Relaxed structures from a DFT study of the reaction O-H* + Si2Cl6 → O-Si(SiCl3)Cl2* + HCl (first ligand exchange; SiCl3 = trichlorosilyl) on hydroxylated rutile SnO2(110), with 4.7 terminal OH and 4.7 bridging OH per nm²

They can include metastable forms and reference structures, such as a clean host or a free molecule. Learned potentials proposed many of the starting structures, and made any amorphous part.

A slab (Cl6H24O108Si2Sn48), relaxed in r2SCAN+rVV10 with the first 90 atoms held:
188
Lattice="11.7086 0 0 4.0184 10.9974 0 0 0 32.5" pbc="T T F"
H 0.828 0.143 6.004
H 3.453 1.976 6.006
H 6.062 3.806 6
H 8.692 5.643 6.003
H 11.317 7.475 6.007
H 13.927 9.304 6.001
O 2.922 1.295 6.444
O 5.537 3.125 6.444
O 8.164 4.962 6.444
O 10.786 6.794 6.445
O 13.402 8.622 6.445
O 4.319 10.459 6.444
H 6.565 1.755 6.693
H 9.187 3.588 6.692
H 11.807 5.422 6.694
H 2.718 7.256 6.695
H 5.341 9.089 6.694
H 7.963 10.921 6.693
O 7.095 1.01 7.107
O 9.716 2.843 7.107
O 12.337 4.676 7.109
O 3.249 6.51 7.108
O 5.871 8.343 7.108
O 8.492 10.176 7.108
O 9.669 0.12 8.24
O 12.29 1.953 8.241
O 3.202 3.786 8.242
O 5.824 5.619 8.24
O 8.445 7.452 8.241
O 11.066 9.284 8.242
Sn 2.659 1.777 8.392
Sn 5.279 3.61 8.392
Sn 7.901 5.443 8.391
Sn 10.522 7.275 8.392
Sn 13.143 9.109 8.392
Sn 4.056 10.942 8.392
Sn 8.5 1.793 8.464
Sn 11.122 3.626 8.466
Sn 2.034 5.459 8.466
Sn 4.655 7.292 8.465
Sn 7.277 9.125 8.466
Sn 9.898 10.958 8.466
O 4.719 1.633 8.638
O 7.339 3.466 8.635
O 9.961 5.299 8.638
O 12.582 7.132 8.639
O 3.494 8.965 8.635
O 6.116 10.798 8.637
O 7.262 0.776 9.745
O 9.883 2.609 9.745
O 12.504 4.442 9.746
O 3.417 6.274 9.745
O 6.038 8.107 9.745
O 8.659 9.94 9.746
O 11.658 0.071 10.449
O 2.571 1.904 10.45
O 5.192 3.738 10.449
O 7.813 5.571 10.449
O 10.434 7.403 10.45
O 13.055 9.236 10.45
Sn 1.314 0.911 11.747
O 5.114 1.058 11.712
Sn 3.936 2.744 11.747
O 7.735 2.891 11.712
Sn 6.556 4.577 11.747
O 10.356 4.724 11.713
Sn 9.178 6.41 11.747
O 12.977 6.557 11.713
Sn 11.799 8.243 11.747
O 3.89 8.39 11.713
Sn 14.42 10.076 11.748
O 6.511 10.223 11.714
Sn 7.173 0.905 11.802
Sn 9.794 2.737 11.802
Sn 12.415 4.57 11.802
Sn 3.328 6.403 11.802
Sn 5.949 8.236 11.802
Sn 8.57 10.069 11.803
O 9.226 0.759 11.857
O 11.847 2.592 11.857
O 2.76 4.425 11.858
O 5.381 6.258 11.858
O 8.002 8.091 11.858
O 10.623 9.924 11.857
O 2.657 1.782 13.054
O 5.278 3.615 13.054
O 7.899 5.448 13.054
O 10.52 7.281 13.055
O 13.141 9.114 13.055
O 4.054 10.947 13.054
O 7.125 0.958 13.848
O 9.751 2.797 13.845
O 12.365 4.63 13.842
O 3.288 6.47 13.838
O 5.918 8.305 13.853
O 8.527 10.124 13.858
Sn 11.701 0.011 15.106
O 9.65 0.159 15.069
Sn 2.613 1.843 15.1
O 12.265 1.992 15.067
Sn 5.233 3.68 15.096
O 3.175 3.829 15.056
Sn 7.853 5.509 15.101
Sn 13.71 5.509 15.126
O 5.799 5.665 15.053
Sn 10.473 7.343 15.098
Sn 4.635 7.35 15.137
O 8.417 7.489 15.069
Sn 13.099 9.18 15.104
O 11.045 9.321 15.081
Sn 5.839 0.004 15.176
O 4.668 1.696 15.173
Sn 8.466 1.841 15.151
O 7.29 3.528 15.168
Sn 11.086 3.673 15.154
O 9.911 5.358 15.176
O 12.535 7.194 15.178
O 3.448 9.025 15.174
Sn 7.246 9.173 15.182
O 6.065 10.856 15.184
O 7.212 0.857 16.44
O 9.823 2.702 16.449
O 12.443 4.555 16.439
O 3.349 6.391 16.42
O 5.945 8.213 16.486
O 8.581 10.022 16.48
O 5.162 3.796 17.143
O 11.656 0.068 17.174
O 2.541 1.926 17.151
O 7.778 5.611 17.156
O 10.419 7.415 17.155
O 13.079 9.244 17.173
O 5.066 1.099 18.223
O 7.696 2.937 18.256
O 10.34 4.789 18.332
Sn 3.931 2.76 18.416
Sn 6.539 4.593 18.439
Sn 3.304 6.436 18.443
Sn 9.151 6.439 18.439
O 12.971 6.624 18.37
Sn 11.769 8.283 18.416
Sn 1.291 0.957 18.451
Sn 7.127 0.957 18.501
Sn 9.749 2.798 18.516
O 2.764 4.456 18.54
Sn 12.392 4.614 18.489
O 3.839 8.413 18.477
O 10.626 9.947 18.529
Sn 14.401 10.124 18.47
O 6.463 10.256 18.452
O 9.202 0.794 18.603
O 11.817 2.642 18.583
O 5.341 6.256 18.626
O 7.982 8.096 18.608
Sn 5.921 8.272 18.566
Sn 8.541 10.12 18.573
O 2.596 1.902 19.742
O 11.689 0.06 19.775
O 5.317 3.537 19.782
O 7.937 5.394 19.789
O 10.553 7.261 19.795
O 13.075 9.188 19.793
H 5.847 2.78 20.194
H 8.458 4.653 20.224
H 11.057 6.557 20.263
O 6.829 1.41 20.438
O 9.482 3.263 20.459
O 12.342 5.091 20.477
O 5.724 8.339 20.549
O 8.744 10.399 20.513
H 2.659 1.423 20.626
O 2.918 6.428 20.588
H 13.437 8.746 20.575
H 4.442 10.813 20.634
H 13.814 5.847 20.738
H 6.221 0.736 20.801
H 8.968 2.578 20.91
H 11.996 4.381 21.033
H 7.907 10.429 21.011
H 3.661 6.096 21.14
Cl 1.984 0.19 21.995
Si 5.932 7.853 22.039
Cl 5.577 5.778 22.097
Cl 14.532 9.748 22.57
Cl 7.81 8.059 22.785
Si 4.303 8.674 23.541
Cl 3.296 7.076 24.35
Cl 5.038 9.759 25.083

A slab (Cl6H24O108Si2Sn48), relaxed in r2SCAN+rVV10 with the first 90 atoms held:
188
Lattice="11.7086 0 0 4.0184 10.9974 0 0 0 32.5" pbc="T T F"
H 0.828 0.143 6.004
H 3.453 1.976 6.006
H 6.062 3.806 6
H 8.692 5.643 6.003
H 11.317 7.475 6.007
H 13.927 9.304 6.001
O 2.922 1.295 6.444
O 5.537 3.125 6.444
O 8.164 4.962 6.444
O 10.786 6.794 6.445
O 13.402 8.622 6.445
O 4.319 10.459 6.444
H 6.565 1.755 6.693
H 9.187 3.588 6.692
H 11.807 5.422 6.694
H 2.718 7.256 6.695
H 5.341 9.089 6.694
H 7.963 10.921 6.693
O 7.095 1.01 7.107
O 9.716 2.843 7.107
O 12.337 4.676 7.109
O 3.249 6.51 7.108
O 5.871 8.343 7.108
O 8.492 10.176 7.108
O 9.669 0.12 8.24
O 12.29 1.953 8.241
O 3.202 3.786 8.242
O 5.824 5.619 8.24
O 8.445 7.452 8.241
O 11.066 9.284 8.242
Sn 2.659 1.777 8.392
Sn 5.279 3.61 8.392
Sn 7.901 5.443 8.391
Sn 10.522 7.275 8.392
Sn 13.143 9.109 8.392
Sn 4.056 10.942 8.392
Sn 8.5 1.793 8.464
Sn 11.122 3.626 8.466
Sn 2.034 5.459 8.466
Sn 4.655 7.292 8.465
Sn 7.277 9.125 8.466
Sn 9.898 10.958 8.466
O 4.719 1.633 8.638
O 7.339 3.466 8.635
O 9.961 5.299 8.638
O 12.582 7.132 8.639
O 3.494 8.965 8.635
O 6.116 10.798 8.637
O 7.262 0.776 9.745
O 9.883 2.609 9.745
O 12.504 4.442 9.746
O 3.417 6.274 9.745
O 6.038 8.107 9.745
O 8.659 9.94 9.746
O 11.658 0.071 10.449
O 2.571 1.904 10.45
O 5.192 3.738 10.449
O 7.813 5.571 10.449
O 10.434 7.403 10.45
O 13.055 9.236 10.45
Sn 1.314 0.911 11.747
O 5.114 1.058 11.712
Sn 3.936 2.744 11.747
O 7.735 2.891 11.712
Sn 6.556 4.577 11.747
O 10.356 4.724 11.713
Sn 9.178 6.41 11.747
O 12.977 6.557 11.713
Sn 11.799 8.243 11.747
O 3.89 8.39 11.713
Sn 14.42 10.076 11.748
O 6.511 10.223 11.714
Sn 7.173 0.905 11.802
Sn 9.794 2.737 11.802
Sn 12.415 4.57 11.802
Sn 3.328 6.403 11.802
Sn 5.949 8.236 11.802
Sn 8.57 10.069 11.803
O 9.226 0.759 11.857
O 11.847 2.592 11.857
O 2.76 4.425 11.858
O 5.381 6.258 11.858
O 8.002 8.091 11.858
O 10.623 9.924 11.857
O 2.657 1.782 13.054
O 5.278 3.615 13.054
O 7.899 5.448 13.054
O 10.52 7.281 13.055
O 13.141 9.114 13.055
O 4.054 10.947 13.054
O 7.125 0.958 13.848
O 9.75 2.797 13.845
O 12.365 4.63 13.842
O 3.288 6.47 13.838
O 5.918 8.306 13.853
O 8.527 10.125 13.858
Sn 11.701 0.011 15.107
O 9.649 0.16 15.068
Sn 2.613 1.843 15.1
O 12.265 1.993 15.067
Sn 5.233 3.68 15.096
O 3.175 3.829 15.056
Sn 7.853 5.51 15.101
Sn 13.71 5.509 15.126
O 5.799 5.665 15.052
Sn 10.473 7.344 15.098
Sn 4.635 7.351 15.138
O 8.418 7.49 15.068
Sn 13.099 9.18 15.105
O 11.045 9.322 15.08
Sn 5.838 0.005 15.176
O 4.668 1.696 15.174
Sn 8.465 1.841 15.151
O 7.29 3.528 15.169
Sn 11.086 3.673 15.154
O 9.911 5.359 15.176
O 12.535 7.194 15.178
O 3.448 9.025 15.174
Sn 7.246 9.173 15.182
O 6.065 10.856 15.183
O 7.212 0.858 16.441
O 9.822 2.702 16.449
O 12.443 4.555 16.438
O 3.349 6.391 16.42
O 5.945 8.214 16.486
O 8.58 10.022 16.48
O 5.162 3.797 17.142
O 11.655 0.068 17.173
O 2.54 1.927 17.151
O 7.777 5.612 17.157
O 10.419 7.416 17.155
O 13.079 9.244 17.174
O 5.066 1.1 18.222
O 7.696 2.938 18.257
O 10.339 4.79 18.33
Sn 3.931 2.76 18.415
Sn 6.539 4.594 18.44
Sn 3.303 6.436 18.442
Sn 9.15 6.44 18.439
O 12.971 6.624 18.367
Sn 11.769 8.283 18.417
Sn 1.289 0.957 18.45
Sn 7.127 0.958 18.502
Sn 9.749 2.798 18.516
O 2.763 4.456 18.54
Sn 12.391 4.615 18.488
O 3.838 8.413 18.473
O 10.625 9.947 18.53
Sn 14.401 10.124 18.472
O 6.462 10.257 18.451
O 9.202 0.795 18.605
O 11.817 2.643 18.583
O 5.341 6.256 18.625
O 7.982 8.097 18.61
Sn 5.92 8.273 18.567
Sn 8.54 10.121 18.573
O 2.594 1.906 19.741
O 11.689 0.062 19.775
O 5.316 3.539 19.782
O 7.937 5.395 19.79
O 10.554 7.26 19.795
O 13.075 9.188 19.793
H 5.845 2.782 20.195
H 8.458 4.654 20.225
H 11.058 6.555 20.261
O 6.827 1.41 20.438
O 9.485 3.267 20.459
O 12.337 5.09 20.476
O 5.722 8.338 20.549
O 8.736 10.408 20.512
H 2.662 1.428 20.623
O 2.919 6.429 20.587
H 13.433 8.752 20.581
H 4.448 10.821 20.636
H 13.818 5.846 20.739
H 6.218 0.736 20.802
H 8.974 2.582 20.914
H 11.984 4.38 21.027
H 7.898 10.426 21.009
H 3.665 6.101 21.139
Cl 1.962 0.181 21.988
Si 5.932 7.863 22.042
Cl 5.568 5.787 22.105
Cl 14.518 9.723 22.576
Cl 7.816 8.062 22.779
Si 4.315 8.691 23.555
Cl 3.345 7.095 24.408
Cl 5.042 9.815 25.072

A slab (Cl6H24O108Si2Sn48), relaxed in r2SCAN+rVV10 with the first 90 atoms held:
188
Lattice="11.7086 0 0 4.0184 10.9974 0 0 0 32.5" pbc="T T F"
H 0.828 0.143 6.004
H 3.453 1.976 6.006
H 6.062 3.806 6
H 8.692 5.643 6.003
H 11.317 7.475 6.007
H 13.927 9.304 6.001
O 2.922 1.295 6.444
O 5.537 3.125 6.444
O 8.164 4.962 6.444
O 10.786 6.794 6.445
O 13.402 8.622 6.445
O 4.319 10.459 6.444
H 6.565 1.755 6.693
H 9.187 3.588 6.692
H 11.807 5.422 6.694
H 2.718 7.256 6.695
H 5.341 9.089 6.694
H 7.963 10.921 6.693
O 7.095 1.01 7.107
O 9.716 2.843 7.107
O 12.337 4.676 7.109
O 3.249 6.51 7.108
O 5.871 8.343 7.108
O 8.492 10.176 7.108
O 9.669 0.12 8.24
O 12.29 1.953 8.241
O 3.202 3.786 8.242
O 5.824 5.619 8.24
O 8.445 7.452 8.241
O 11.066 9.284 8.242
Sn 2.659 1.777 8.392
Sn 5.279 3.61 8.392
Sn 7.901 5.443 8.391
Sn 10.522 7.275 8.392
Sn 13.143 9.109 8.392
Sn 4.056 10.942 8.392
Sn 8.5 1.793 8.464
Sn 11.122 3.626 8.466
Sn 2.034 5.459 8.466
Sn 4.655 7.292 8.465
Sn 7.277 9.125 8.466
Sn 9.898 10.958 8.466
O 4.719 1.633 8.638
O 7.339 3.466 8.635
O 9.961 5.299 8.638
O 12.582 7.132 8.639
O 3.494 8.965 8.635
O 6.116 10.798 8.637
O 7.262 0.776 9.745
O 9.883 2.609 9.745
O 12.504 4.442 9.746
O 3.417 6.274 9.745
O 6.038 8.107 9.745
O 8.659 9.94 9.746
O 11.658 0.071 10.449
O 2.571 1.904 10.45
O 5.192 3.738 10.449
O 7.813 5.571 10.449
O 10.434 7.403 10.45
O 13.055 9.236 10.45
Sn 1.314 0.911 11.747
O 5.114 1.058 11.712
Sn 3.936 2.744 11.747
O 7.735 2.891 11.712
Sn 6.556 4.577 11.747
O 10.356 4.724 11.713
Sn 9.178 6.41 11.747
O 12.977 6.557 11.713
Sn 11.799 8.243 11.747
O 3.89 8.39 11.713
Sn 14.42 10.076 11.748
O 6.511 10.223 11.714
Sn 7.173 0.905 11.802
Sn 9.794 2.737 11.802
Sn 12.415 4.57 11.802
Sn 3.328 6.403 11.802
Sn 5.949 8.236 11.802
Sn 8.57 10.069 11.803
O 9.226 0.759 11.857
O 11.847 2.592 11.857
O 2.76 4.425 11.858
O 5.381 6.258 11.858
O 8.002 8.091 11.858
O 10.623 9.924 11.857
O 2.657 1.782 13.054
O 5.278 3.615 13.054
O 7.899 5.448 13.054
O 10.52 7.281 13.055
O 13.141 9.114 13.055
O 4.054 10.947 13.054
O 7.122 0.959 13.846
O 9.754 2.801 13.846
O 12.36 4.627 13.844
O 3.287 6.472 13.836
O 5.918 8.309 13.851
O 8.527 10.127 13.859
Sn 11.701 0.013 15.107
O 9.649 0.156 15.067
Sn 2.612 1.844 15.105
Sn 8.465 1.84 15.143
O 12.266 1.994 15.07
Sn 5.231 3.68 15.096
O 3.174 3.828 15.053
Sn 7.854 5.511 15.1
Sn 13.704 5.506 15.118
O 5.798 5.666 15.05
Sn 10.473 7.346 15.099
Sn 4.639 7.352 15.132
O 8.418 7.492 15.063
Sn 13.099 9.179 15.105
O 11.044 9.324 15.077
Sn 5.838 0.005 15.178
O 4.667 1.695 15.174
O 7.287 3.529 15.174
Sn 11.088 3.675 15.17
O 9.913 5.36 15.174
O 12.534 7.194 15.177
O 3.449 9.024 15.176
Sn 7.246 9.174 15.18
O 6.066 10.858 15.19
O 7.213 0.857 16.438
O 9.824 2.682 16.44
O 3.346 6.384 16.401
O 12.458 4.554 16.455
O 5.95 8.22 16.485
O 8.575 10.023 16.487
O 5.143 3.799 17.143
O 7.773 5.628 17.149
O 11.658 0.068 17.174
O 2.541 1.931 17.164
O 10.415 7.431 17.153
O 13.077 9.238 17.175
O 5.063 1.108 18.218
O 7.696 2.94 18.245
O 10.315 4.779 18.255
Sn 3.927 2.768 18.434
Sn 6.54 4.594 18.422
Sn 3.301 6.435 18.405
Sn 9.157 6.438 18.437
O 12.982 6.629 18.383
Sn 11.767 8.281 18.431
Sn 1.283 0.959 18.459
Sn 7.124 0.963 18.499
Sn 9.748 2.799 18.501
Sn 12.374 4.626 18.522
O 3.851 8.423 18.457
O 10.63 9.951 18.532
Sn 14.396 10.126 18.465
O 6.455 10.245 18.503
O 9.199 0.794 18.605
O 11.814 2.638 18.572
O 2.761 4.475 18.633
O 5.346 6.255 18.562
O 7.978 8.1 18.649
Sn 5.925 8.261 18.571
Sn 8.545 10.127 18.575
O 11.678 0.057 19.782
O 2.594 1.897 19.755
O 5.325 3.551 19.782
O 7.929 5.4 19.778
O 10.569 7.228 19.788
O 13.085 9.185 19.808
H 5.861 2.796 20.194
H 8.446 4.666 20.224
H 11.09 6.484 20.213
O 6.833 1.431 20.434
O 9.504 3.285 20.446
O 12.101 5.074 20.463
H 13.468 8.659 20.526
O 8.772 10.453 20.503
H 2.687 1.398 20.618
O 3.264 6.771 20.554
O 5.59 8.12 20.596
H 4.444 10.787 20.628
H 4.13 7.263 20.692
H 6.222 0.759 20.797
H 9.019 2.598 20.923
H 11.552 4.397 20.887
H 7.943 10.458 21.016
H 3.271 5.988 21.126
Cl 2.02 0.055 21.942
Si 6.092 7.769 22.087
Cl 5.841 5.708 22.295
Cl 8.04 8.106 22.518
Cl 14.7 9.594 22.683
Si 4.55 8.639 23.658
Cl 3.639 7.061 24.6
Cl 5.325 9.819 25.107

A slab (Cl6H24O108Si2Sn48), relaxed in r2SCAN+rVV10 with the first 90 atoms held:
188
Lattice="11.7086 0 0 4.0184 10.9974 0 0 0 32.5" pbc="T T F"
H 0.828 0.143 6.003
H 3.453 1.976 6.006
H 6.062 3.806 6
H 8.692 5.643 6.003
H 11.317 7.475 6.007
H 13.927 9.304 6.001
O 2.922 1.295 6.444
O 5.537 3.125 6.444
O 8.164 4.962 6.444
O 10.786 6.794 6.445
O 13.402 8.622 6.445
O 4.319 10.459 6.444
H 6.565 1.755 6.693
H 9.187 3.588 6.692
H 11.807 5.422 6.694
H 2.718 7.256 6.695
H 5.341 9.089 6.694
H 7.963 10.921 6.693
O 7.095 1.01 7.107
O 9.716 2.843 7.107
O 12.337 4.676 7.109
O 3.249 6.51 7.108
O 5.871 8.343 7.108
O 8.492 10.176 7.108
O 9.669 0.12 8.24
O 12.29 1.953 8.241
O 3.202 3.786 8.242
O 5.824 5.618 8.24
O 8.445 7.452 8.241
O 11.066 9.284 8.242
Sn 2.659 1.777 8.392
Sn 5.279 3.61 8.392
Sn 7.901 5.443 8.391
Sn 10.522 7.275 8.392
Sn 13.143 9.109 8.392
Sn 4.056 10.942 8.392
Sn 8.5 1.793 8.464
Sn 11.122 3.626 8.466
Sn 2.034 5.459 8.466
Sn 4.655 7.292 8.465
Sn 7.277 9.125 8.466
Sn 9.898 10.958 8.466
O 4.719 1.633 8.638
O 7.339 3.466 8.635
O 9.961 5.299 8.638
O 12.582 7.132 8.638
O 3.494 8.965 8.635
O 6.116 10.798 8.637
O 7.262 0.776 9.745
O 9.883 2.609 9.745
O 12.504 4.442 9.746
O 3.417 6.274 9.746
O 6.038 8.107 9.745
O 8.659 9.94 9.746
O 11.658 0.071 10.449
O 5.192 3.738 10.449
O 7.813 5.57 10.449
O 2.571 1.904 10.45
O 10.434 7.403 10.45
O 13.056 9.236 10.45
Sn 1.314 0.911 11.747
O 5.114 1.058 11.712
Sn 3.936 2.744 11.747
O 7.735 2.891 11.712
Sn 6.556 4.577 11.747
O 10.356 4.724 11.713
Sn 9.178 6.41 11.747
O 12.977 6.557 11.713
Sn 11.799 8.243 11.747
O 3.89 8.39 11.713
Sn 14.42 10.076 11.748
O 6.511 10.223 11.714
Sn 7.173 0.904 11.802
Sn 9.794 2.737 11.802
Sn 12.415 4.57 11.802
Sn 3.328 6.403 11.802
Sn 5.949 8.236 11.802
Sn 8.57 10.069 11.802
O 9.226 0.759 11.857
O 11.847 2.592 11.857
O 2.76 4.425 11.858
O 5.381 6.258 11.858
O 8.002 8.091 11.858
O 10.623 9.924 11.857
O 2.657 1.782 13.054
O 5.278 3.615 13.054
O 7.899 5.448 13.054
O 10.52 7.28 13.054
O 13.141 9.114 13.054
O 4.054 10.947 13.054
O 7.122 0.976 13.847
O 9.743 2.809 13.847
O 12.365 4.642 13.847
O 3.278 6.476 13.848
O 5.899 8.307 13.848
O 8.52 10.141 13.848
O 9.642 0.165 15.043
O 12.263 1.998 15.043
O 3.175 3.83 15.044
O 5.797 5.664 15.044
O 8.418 7.496 15.043
O 11.039 9.329 15.044
Sn 11.695 0.02 15.101
Sn 2.607 1.852 15.1
Sn 5.228 3.686 15.1
Sn 7.85 5.519 15.1
Sn 10.471 7.351 15.099
Sn 13.092 9.184 15.099
Sn 5.844 0.013 15.155
O 4.666 1.699 15.19
Sn 8.466 1.846 15.154
O 7.287 3.532 15.19
Sn 11.088 3.679 15.154
O 9.909 5.364 15.19
Sn 13.708 5.512 15.154
O 12.53 7.197 15.189
Sn 4.622 7.345 15.156
O 3.443 9.03 15.189
Sn 7.242 9.177 15.156
O 6.064 10.863 15.19
O 7.211 0.85 16.451
O 9.832 2.683 16.45
O 12.454 4.515 16.451
O 3.366 6.348 16.451
O 5.987 8.183 16.455
O 8.607 10.015 16.454
O 11.609 0.146 17.157
O 2.519 1.977 17.157
O 5.14 3.813 17.156
O 7.761 5.648 17.156
O 10.381 7.479 17.155
O 13.006 9.311 17.154
O 5.064 1.121 18.261
O 7.684 2.953 18.26
O 10.307 4.785 18.264
O 12.926 6.618 18.26
O 3.838 8.451 18.26
O 6.462 10.284 18.274
Sn 1.281 0.96 18.44
Sn 3.902 2.793 18.435
Sn 6.524 4.626 18.435
Sn 9.146 6.459 18.436
Sn 11.768 8.293 18.431
Sn 14.388 10.125 18.436
Sn 7.123 0.977 18.508
Sn 9.745 2.808 18.506
Sn 12.365 4.642 18.509
Sn 3.277 6.475 18.506
Sn 5.898 8.308 18.516
Sn 8.521 10.142 18.512
O 9.199 0.8 18.657
O 11.822 2.634 18.662
O 2.734 4.467 18.662
O 5.355 6.299 18.663
O 7.976 8.133 18.671
O 10.598 9.965 18.66
O 2.688 1.745 19.795
O 5.307 3.576 19.793
O 7.938 5.399 19.787
O 10.558 7.242 19.789
O 13.171 9.075 19.792
O 4.083 10.908 19.795
H 3.219 1.001 20.21
H 5.84 2.831 20.207
H 8.468 4.652 20.202
H 11.087 6.496 20.206
H 13.701 8.328 20.204
H 4.612 10.159 20.208
O 6.867 1.466 20.456
O 9.48 3.281 20.454
O 12.106 5.13 20.458
O 3.008 6.961 20.453
O 5.608 8.787 20.462
O 8.278 10.646 20.457
H 6.335 0.789 20.9
H 8.931 2.608 20.884
H 11.582 4.451 20.907
H 2.479 6.283 20.897
H 5.056 8.109 20.88
H 7.796 9.956 20.933
Cl 8.518 7.701 22.247
Cl 5.722 5.845 22.271
Si 7.069 6.863 23.406
Cl 9.135 4.025 23.649
Cl 6.106 8.319 24.449
Si 8.117 5.345 24.822
Cl 6.738 4.351 25.937
Cl 9.42 6.316 26.044

A slab (Cl5H23O108Si2Sn48), relaxed in r2SCAN+rVV10 with the first 90 atoms held:
186
Lattice="11.7086 0 0 4.0184 10.9974 0 0 0 32.5" pbc="T T F"
H 0.828 0.143 6.004
H 3.453 1.976 6.006
H 6.062 3.806 6
H 8.692 5.643 6.003
H 11.317 7.475 6.007
H 13.927 9.304 6.001
O 2.922 1.295 6.444
O 5.537 3.125 6.444
O 8.164 4.962 6.444
O 10.786 6.794 6.445
O 13.402 8.622 6.445
O 4.319 10.459 6.444
H 6.565 1.755 6.693
H 9.187 3.588 6.692
H 11.807 5.422 6.694
H 2.718 7.256 6.695
H 5.341 9.089 6.694
H 7.963 10.921 6.693
O 7.095 1.01 7.107
O 9.716 2.843 7.107
O 12.337 4.676 7.109
O 3.249 6.51 7.108
O 5.871 8.343 7.108
O 8.492 10.176 7.108
O 9.669 0.12 8.24
O 12.29 1.953 8.241
O 3.202 3.786 8.242
O 5.824 5.619 8.24
O 8.445 7.452 8.241
O 11.066 9.284 8.242
Sn 2.659 1.777 8.392
Sn 5.279 3.61 8.392
Sn 7.901 5.443 8.391
Sn 10.522 7.275 8.392
Sn 13.143 9.109 8.392
Sn 4.056 10.942 8.392
Sn 8.5 1.793 8.464
Sn 11.122 3.626 8.466
Sn 2.034 5.459 8.466
Sn 4.655 7.292 8.465
Sn 7.277 9.125 8.466
Sn 9.898 10.958 8.466
O 4.719 1.633 8.638
O 7.339 3.466 8.635
O 9.961 5.299 8.638
O 12.582 7.132 8.639
O 3.494 8.965 8.635
O 6.116 10.798 8.637
O 7.262 0.776 9.745
O 9.883 2.609 9.745
O 12.504 4.442 9.746
O 3.417 6.274 9.745
O 6.038 8.107 9.745
O 8.659 9.94 9.746
O 11.658 0.071 10.449
O 2.571 1.904 10.45
O 5.192 3.738 10.449
O 7.813 5.571 10.449
O 10.434 7.403 10.45
O 13.055 9.236 10.45
Sn 1.314 0.911 11.747
O 5.114 1.058 11.712
Sn 3.936 2.744 11.747
O 7.735 2.891 11.712
Sn 6.556 4.577 11.747
O 10.356 4.724 11.713
Sn 9.178 6.41 11.747
O 12.977 6.557 11.713
Sn 11.799 8.243 11.747
O 3.89 8.39 11.713
Sn 14.42 10.076 11.748
O 6.511 10.223 11.714
Sn 7.173 0.905 11.802
Sn 9.794 2.737 11.802
Sn 12.415 4.57 11.802
Sn 3.328 6.403 11.802
Sn 5.949 8.236 11.802
Sn 8.57 10.069 11.803
O 9.226 0.759 11.857
O 11.847 2.592 11.857
O 2.76 4.425 11.858
O 5.381 6.258 11.858
O 8.002 8.091 11.858
O 10.623 9.924 11.857
O 2.657 1.782 13.054
O 5.278 3.615 13.054
O 7.899 5.448 13.054
O 10.52 7.281 13.055
O 13.141 9.114 13.055
O 4.054 10.947 13.054
O 7.123 0.974 13.848
O 9.744 2.808 13.847
O 12.367 4.641 13.848
O 3.277 6.473 13.85
O 5.897 8.308 13.847
O 8.522 10.141 13.848
O 9.644 0.164 15.047
O 12.262 1.995 15.047
O 5.797 5.665 15.044
O 8.416 7.496 15.041
O 11.038 9.33 15.049
Sn 11.695 0.018 15.103
Sn 2.607 1.853 15.099
Sn 5.229 3.686 15.099
O 3.175 3.832 15.05
Sn 7.85 5.518 15.101
Sn 10.47 7.351 15.099
Sn 7.242 9.177 15.148
Sn 13.092 9.184 15.098
Sn 5.843 0.014 15.16
O 4.665 1.699 15.185
Sn 8.467 1.846 15.153
O 7.288 3.532 15.189
Sn 11.087 3.678 15.153
O 9.908 5.364 15.19
Sn 13.708 5.514 15.161
O 12.528 7.198 15.184
Sn 4.62 7.343 15.153
O 3.444 9.03 15.192
O 6.063 10.862 15.195
O 7.214 0.851 16.449
O 12.454 4.509 16.448
O 9.834 2.681 16.451
O 3.363 6.366 16.46
O 5.985 8.189 16.451
O 8.594 10.017 16.455
O 11.615 0.133 17.169
O 2.521 1.967 17.157
O 5.143 3.814 17.151
O 7.758 5.652 17.158
O 10.377 7.478 17.153
O 13.019 9.299 17.151
O 5.06 1.123 18.226
O 12.917 6.614 18.23
O 7.688 2.955 18.258
O 10.306 4.783 18.261
O 3.866 8.464 18.325
O 6.452 10.27 18.335
Sn 1.284 0.963 18.441
Sn 3.906 2.794 18.432
Sn 6.524 4.622 18.437
Sn 9.15 6.455 18.437
Sn 11.767 8.289 18.429
Sn 14.378 10.122 18.442
Sn 7.119 0.979 18.505
Sn 9.744 2.808 18.511
Sn 12.366 4.641 18.504
Sn 3.27 6.479 18.523
Sn 5.912 8.284 18.502
Sn 8.526 10.146 18.514
O 5.349 6.292 18.647
O 10.602 9.963 18.633
O 9.197 0.801 18.658
O 11.823 2.633 18.657
O 2.734 4.465 18.651
O 7.982 8.135 18.671
O 2.685 1.751 19.796
O 5.312 3.565 19.787
O 7.927 5.416 19.791
O 10.552 7.244 19.791
O 13.165 9.07 19.787
O 4.05 10.953 19.809
H 3.214 1.024 20.234
H 5.848 2.815 20.195
H 8.452 4.676 20.221
H 11.082 6.501 20.21
H 13.69 8.306 20.201
H 4.531 10.263 20.306
O 6.834 1.455 20.447
O 2.896 6.952 20.445
O 8.382 10.724 20.446
O 9.492 3.299 20.456
O 12.113 5.131 20.451
O 5.692 8.59 20.499
H 6.232 0.798 20.834
H 2.337 6.271 20.85
H 8.99 2.613 20.92
H 11.595 4.449 20.904
H 8.166 10.004 21.055
Si 5.989 7.96 21.935
Cl 5.471 6.012 22.217
Cl 8.012 8.07 22.374
Cl 1.656 0.259 23.039
Cl 14.614 9.452 22.992
Si 4.903 9.391 23.414
Cl 5.175 8.928 25.374
